Mg-substituted W(110) (one host atom replaced in the top layer) was studied in r2SCAN+rVV10 on rescaled rev-vdW-DF2 geometries (remark: the same calculation in rev-vdW-DF2 missed its lab check on pure metals), where its substitution energy (Mg taken from solid Mg, W returned to solid W) equals -0.12 eV and its segregation energy (from the like site 4.4 Å deep, negative if this site is favored) equals -1.47 eV.

Within rev-vdW-DF2, Al-substituted Ir(111) (one host atom replaced in the top layer) (remark: this method missed its lab check on pure metals) is found to have a substitution energy (Al taken from solid Al, Ir returned to solid Ir) of -1.82 eV and a segregation energy (from the like site 4.4 Å deep, negative if this site is favored) of -0.54 eV.

Within BEEF-vdW on rescaled rev-vdW-DF2 geometries, Si in place of one N atom 0.8 Å below the N-terminated ε-TaN(10-11) surface (relaxed Si position: off-site) (remark: the same calculation in rev-vdW-DF2 missed its lab check on pure metals) is found to have a substitution energy (Si taken from solid Si, N returned to gaseous NH3 minus 3/2 H2) of 1.40 eV and a segregation energy (from the like site 4.8 Å deep, negative if this site is favored) of -3.91 eV.

Within rev-vdW-DF2, Pt in place of one Si atom 3.2 Å below the Si-terminated Mo3Si(110) surface (remark: this method missed its lab check on pure metals) is found to have a substitution energy (Pt taken from solid Pt, Si returned to solid Si) of 0.71 eV.

Within rev-vdW-DF2, F in place of one Co atom in the top plane of the ferromagnetic Co(0001) surface (F relaxes off the site) (remark: this method missed its lab check on pure metals) is found to have a substitution energy (F taken from gaseous HF minus ½ H2, Co returned to ferromagnetic solid Co) of 0.44 eV and a segregation energy (from the like site 4.0 Å deep, negative if this site is favored) of -2.81 eV.

Zn_Ir in IrSi(011) (Si-terminated, site depth 0.8 Å) (lattice constants ordered b < a < c) was studied in RPBE on rescaled rev-vdW-DF2 geometries (remark: the same calculation in rev-vdW-DF2 missed its lab check on pure metals), where its substitution energy (Zn taken from solid Zn, Ir returned to solid Ir) equals 0.65 eV.

Within r2SCAN+rVV10 on rescaled rev-vdW-DF2 geometries, substitutional Ti on one Si site 6.1 Å below the Si-terminated CoSi2(111) surface (remark: the same calculation in rev-vdW-DF2 missed its lab check on pure metals; the thin clean slab is slightly more stable with its upper planes slid) is found to have a substitution energy (Ti taken from solid Ti, Si returned to solid Si) of -0.04 eV.

N_Si in TiSi(210) (Si/Ti-terminated, site depth 5.0 Å) (axes b < c < a) was studied in BEEF-vdW on rescaled rev-vdW-DF2 geometries (remark: the same calculation in rev-vdW-DF2 missed its lab check on pure metals), where its substitution energy (N taken from gaseous NH3 minus 3/2 H2, Si returned to solid Si) equals 1.61 eV.

Within r2SCAN+rVV10 on rescaled rev-vdW-DF2 geometries, Co/Si-terminated CoSi(100) with one Si atom in the outermost plane replaced by Cu (remark: the same calculation in rev-vdW-DF2 missed its lab check on pure metals; the slab may have a lower magnetic state; the clean slab may be magnetic) is found to have a substitution energy (Cu taken from solid Cu, Si returned to solid Si) of 1.87 eV.

Within r2SCAN+rVV10 on rescaled rev-vdW-DF2 geometries, Cl in place of one Ni atom 2.1 Å below the Al/Ni-terminated NiAl(110) surface (remark: the same calculation in rev-vdW-DF2 missed its lab check on pure metals) is found to have a substitution energy (Cl taken from gaseous HCl minus ½ H2, Ni returned to ferromagnetic solid Ni) of 3.97 eV and a segregation energy (from the like site 4.2 Å deep, negative if this site is favored) of -0.68 eV.

Within rev-vdW-DF2, one nickel atom incorporated on the scandium sublattice of Al3Sc at 4.9 Å below the Al/Sc-terminated (111) face (remark: this method missed its lab check on pure metals) is found to have a substitution energy (Ni taken from ferromagnetic solid Ni, Sc returned to solid Sc) of 1.93 eV.

Ni in place of one Si atom in the top plane of the Ru/Si-terminated CsCl-type RuSi(110) surface was studied in rev-vdW-DF2 (remark: this method missed its lab check on pure metals), where its substitution energy (Ni taken from ferromagnetic solid Ni, Si returned to solid Si) equals 1.70 eV and its segregation energy (from the like site 4.2 Å deep, negative if this site is favored) equals 0.30 eV.

Within RPBE on rescaled rev-vdW-DF2 geometries, the (112) slab of tetragonal MoSi2 with one Sc atom substituted at the Mo site 5.0 Å below its Si-terminated surface (remark: the same calculation in rev-vdW-DF2 missed its lab check on pure metals) is found to have a substitution energy (Sc taken from solid Sc, Mo returned to solid Mo) of 1.50 eV.

Within RPBE on rescaled rev-vdW-DF2 geometries, C_Ni in NiSi(111) (Ni/Si-terminated, site depth 4.0 Å) (lattice parameters b < a < c, C moves off the lattice site on relaxation) (remark: the same calculation in rev-vdW-DF2 missed its lab check on pure metals) is found to have a substitution energy (C taken from gaseous CH4 minus 2 H2, Ni returned to ferromagnetic solid Ni) of 4.37 eV.

Within rev-vdW-DF2, substitutional Ga on one Al site 5.3 Å below the Al-terminated Al3Ta(110) surface (remark: this method missed its lab check on pure metals) is found to have a substitution energy (Ga taken from gaseous GaH3 minus 3/2 H2, Al returned to solid Al) of -1.29 eV.

Rh_Ni substitutional defect in amorphous Ni50Zr50 (unweighted average over sites) was studied in RPBE on r2SCAN geometries (remark: not checked against measurements; a learned potential made the glass; only 2 sites gave a value), where its substitution energy (against bulk Rh and bulk Ni) equals -0.67 eV.

substitutional C on one Si site 1.9 Å below the Si-terminated TaSi2(10-12) surface (relaxed C position: off-site) was studied in rev-vdW-DF2 (remark: this method missed its lab check on pure metals), where its substitution energy (C taken from gaseous CH4 minus 2 H2, Si returned to solid Si) equals 3.09 eV and its segregation energy (from the like site 4.2 Å deep, negative if this site is favored) equals -1.00 eV.

a single Ga dopant replacing a host atom 4.1 Å under the Cu(111) surface was studied in RPBE on rescaled rev-vdW-DF2 geometries (remark: the same calculation in rev-vdW-DF2 missed its lab check on pure metals), where its substitution energy (Ga taken from gaseous GaH3 minus 3/2 H2, Cu returned to solid Cu) equals -1.52 eV.

Within rev-vdW-DF2, Cu-substituted Pd(111) (one host atom replaced in the top layer) (remark: this method missed its lab check on pure metals) is found to have a substitution energy (Cu taken from solid Cu, Pd returned to solid Pd) of -0.18 eV and a segregation energy (from the like site 4.5 Å deep, negative if this site is favored) of 0.07 eV.

Within BEEF-vdW on rescaled rev-vdW-DF2 geometries, one Mo-for-Si substitution 0.6 Å deep in C54-type TiSi2(111) with Si termination (shortest axis a, longest axis c) (remark: the same calculation in rev-vdW-DF2 missed its lab check on pure metals; the clean surface is partly reconstructed) is found to have a substitution energy (Mo taken from solid Mo, Si returned to solid Si) of 2.16 eV and a segregation energy (from the like site 4.4 Å deep, negative if this site is favored) of 0.53 eV.

Within rev-vdW-DF2, a single I dopant replacing a host atom 3.0 Å under the Ru(10-10) surface (remark: this method missed its lab check on pure metals) is found to have a substitution energy (I taken from gaseous HI minus ½ H2, Ru returned to solid Ru) of 3.79 eV and a segregation energy (from the like site 4.6 Å deep, negative if this site is favored) of 0.15 eV.

Within r2SCAN+rVV10 on rescaled rev-vdW-DF2 geometries, a single As-for-Al substitution in the surface plane of RhAl(110) with mixed Al/Rh termination (remark: the same calculation in rev-vdW-DF2 missed its lab check on pure metals) is found to have a substitution energy (As taken from gaseous AsH3 minus 3/2 H2, Al returned to solid Al) of -0.18 eV and a segregation energy (from the like site 4.3 Å deep, negative if this site is favored) of -2.35 eV.

a single Cu_Si defect 0.5 Å beneath the Si-terminated t-WSi2(112) surface was studied in BEEF-vdW on rescaled rev-vdW-DF2 geometries (remark: the same calculation in rev-vdW-DF2 missed its lab check on pure metals), where its substitution energy (Cu taken from solid Cu, Si returned to solid Si) equals 0.24 eV and its segregation energy (from the like site 4.4 Å deep, negative if this site is favored) equals -1.36 eV.

Within r2SCAN+rVV10 on rescaled rev-vdW-DF2 geometries, substitutional Cu on one Al site 2.8 Å below the Al-terminated RuAl(100) surface (remark: the same calculation in rev-vdW-DF2 missed its lab check on pure metals) is found to have a substitution energy (Cu taken from solid Cu, Al returned to solid Al) of 2.27 eV and a segregation energy (from the like site 5.8 Å deep, negative if this site is favored) of -0.23 eV.

Within rev-vdW-DF2, a single S dopant replacing a host atom 1.8 Å under the Rh(100) surface (relaxed S position: off-site) (remark: this method missed its lab check on pure metals; metastable, as the impurity lies over 1 eV lower away from the site) is found to have a substitution energy (S taken from gaseous H2S minus H2, Rh returned to solid Rh) of 0.12 eV and a segregation energy (from the like site 3.7 Å deep, negative if this site is favored) of -0.97 eV.

Within r2SCAN+rVV10 on rescaled rev-vdW-DF2 geometries, a single F-for-Al substitution in the surface plane of CoAl(110) with mixed Al/Co termination (relaxed F position: off-site) (remark: the same calculation in rev-vdW-DF2 missed its lab check on pure metals; the slab may have a lower magnetic state) is found to have a substitution energy (F taken from gaseous HF minus ½ H2, Al returned to solid Al) of 1.96 eV and a segregation energy (from the like site 4.1 Å deep, negative if this site is favored) of -3.76 eV.

a single Ag dopant replacing a host atom 2.2 Å under the Ta(110) surface was studied in RPBE on rescaled rev-vdW-DF2 geometries (remark: the same calculation in rev-vdW-DF2 missed its lab check on pure metals), where its substitution energy (Ag taken from solid Ag, Ta returned to solid Ta) equals 1.32 eV and its segregation energy (from the like site 4.6 Å deep, negative if this site is favored) equals 0.54 eV.

N in place of one Ir atom 4.4 Å below the Al/Ir-terminated IrAl(110) surface (N relaxes off the site) was studied in RPBE on rescaled rev-vdW-DF2 geometries (remark: the same calculation in rev-vdW-DF2 missed its lab check on pure metals), where its substitution energy (N taken from gaseous NH3 minus 3/2 H2, Ir returned to solid Ir) equals 4.14 eV.

Si in place of one Al atom in the top plane of the Al-terminated Al3Ti(110) surface was studied in r2SCAN+rVV10 on rescaled rev-vdW-DF2 geometries (remark: the same calculation in rev-vdW-DF2 missed its lab check on pure metals), where its substitution energy (Si taken from solid Si, Al returned to solid Al) equals -0.32 eV and its segregation energy (from the like site 5.4 Å deep, negative if this site is favored) equals -0.17 eV.

substitutional Cl on one Si site 4.1 Å below the Si-terminated NbSi2(10-12) surface was studied in r2SCAN+rVV10 on rescaled rev-vdW-DF2 geometries (remark: the same calculation in rev-vdW-DF2 missed its lab check on pure metals), where its substitution energy (Cl taken from gaseous HCl minus ½ H2, Si returned to solid Si) equals 2.89 eV.

Within r2SCAN+rVV10 on rescaled rev-vdW-DF2 geometries, Ag_Ni in NiSi2(111) (Si-terminated, site depth 0.7 Å) (relaxed Ag position: off-site) (remark: the same calculation in rev-vdW-DF2 missed its lab check on pure metals) is found to have a substitution energy (Ag taken from solid Ag, Ni returned to ferromagnetic solid Ni) of 2.56 eV.

In-substituted Nb(110) (one host atom replaced in the top layer) was studied in r2SCAN+rVV10 on rescaled rev-vdW-DF2 geometries (remark: the same calculation in rev-vdW-DF2 missed its lab check on pure metals), where its substitution energy (In taken from gaseous InH3 minus 3/2 H2, Nb returned to solid Nb) equals -3.31 eV and its segregation energy (from the like site 4.6 Å deep, negative if this site is favored) equals -0.82 eV.